First-principles data

orthorhombic tridymite (SiO2) in C222_1 by PBEsol+D3 => me* 0.64 mₑ; vs expt.: SiO2 (amorphous): electron mass 0.5 m_e (film, tunnelling effective mass, thermally grown thin oxide, Fowler-Nordheim tunnelling)
C5H9Cl4Hg2NO2 in P1 by DFT-LDA => me* 1.01 mₑ